Computed values

Task: estimate the r2SCAN result for an isolated [110] nanowire with a diameter of 0.48 nm, made of tetragonal ditungsten nitride (W2N) in I4_1/amd, tetragonal (9 atoms/cell, cell formula W6N3) (remark: partly reconstructed from the ideal cut; magnetic here, unlike the bulk, perhaps spuriously).
Answer: average change in bond distances from the unrelaxed bulk cut to the optimized geometry -0.2 % and largest center-to-center distance between atoms across the nanowire 3.4 Å